DFT results

| Formula | Space group | System | Functional | Remark | Optimized spacing between layers 1 and 2, counted from the top surface [Å] | Optimized spacing between layers 2 and 3, counted from the top surface [Å] | Optimized spacing between layers 3 and 4, counted from the top surface [Å] |
|---|---|---|---|---|---|---|---|
| titanium disilicide | Fddd | freestanding 0.87 nm (111) film, axes labelled so that a is shortest and c longest, 14-layer slab, both surfaces Si-terminated, cut plane 0.28 Å above the next Si layer, 4.4 F atoms/nm² in an ordered overlayer on the upper surface | DFT (r2SCAN) | - | 0.244 | 1.227 | 0.252 |
| triniobium aluminide | Pm-3n | freestanding 1.24 nm (100) film, 9-atomic-layer film, mixed Al–Nb termination at each surface | DFT (r2SCAN) | magnetic here, unlike the bulk, perhaps spuriously | 1.053 | 1.417 | 1.329 |
| platinum dialuminide | Fm-3m | freestanding 1.25 nm (110) film, number of atomic layers N = 6 | DFT (r2SCAN) | - | 1.991 | 2.083 | 2.089 |
| zirconium disilicide | Cmcm | freestanding 3.96 nm (010) film, 26 atomic planes, both surfaces ending in Si 2.14 Å above the adjacent Zr plane as cut | DFT (r2SCAN) | - | 2.236 | 0.660 | 1.586 |
| niobium disilicide | P6222 | freestanding 1.76 nm (0001) film, number of atomic layers N = 8 | DFT (r2SCAN) | - | 2.191 | 2.202 | 2.195 |
| titanium | P63/mmc | freestanding 0.67 nm (10-11) film, 6 atomic planes, both surfaces ending in Ti 0.37 Å above the adjacent plane as cut | DFT (r2SCAN) | magnetic here, unlike the bulk, perhaps spuriously | 0.372 | 1.772 | 0.311 |
| Cu3Al | Pmmn | freestanding 0.64 nm (010) film, a shorter than b, 5 atomic layers, Al/Cu-terminated on both faces | DFT (r2SCAN) | - | 1.174 | 1.357 | 1.357 |